First-principles data

Formula	Case	Method	Remark	Optical effective mass of the holes [m_e]	Unscreened plasma energy [eV]
1.4×10²¹ cm⁻³ Mg-doped InAlP2 (P-4m2 host, In-site dopant fraction 12.5%)	atomically ordered alloy, neutral dopants on a regular lattice, r2SCAN cell of the dopant-free crystal, SOC off	LAK on r2SCAN geometries	the same calculation in HSE06 missed its lab check	0.803	1.53
crystalline AlSb (F-43m) containing 6.25 Cd_Al impurities per hundred Al sites (1.1×10²¹ cm⁻³)	neutral dopant repeated periodically, cell clamped at the dopant-free r2SCAN+rVV10 lattice, SO coupling ignored	HSE06 on r2SCAN geometries	this method missed its lab check	0.439	1.83
1.4×10²¹ cm⁻³ Zn-doped GaAlAs2 (P-4m2 host, Ga-site dopant fraction 12.5%)	atomically ordered alloy, neutral dopants on a regular lattice, r2SCAN cell of the dopant-free crystal, SOC off	TASK on r2SCAN geometries	the same calculation in HSE06 missed its lab check	0.511	1.92
P-4m2 phase of GaAlAs2 with cadmium substituted for 6.25% of its gallium atoms (6.8×10²⁰ dopants per cm³)	atomically ordered alloy, neutral dopants on a regular lattice, r2SCAN cell of the dopant-free crystal, SOC off	TASK on r2SCAN geometries	the same calculation in HSE06 missed its lab check	0.514	1.36